formula; space group; system; functional; remark; energy change per interstitial when started instead from the DFT-search site [eV]
IrAl; Pm-3m; randomly placed interstitial N atoms, 2.8 per 100 lattice sites, begun on the site that a learned potential chose; PBEsol; "the interstitials may not be on their most stable site; many interstitials left their starting site"; -0.03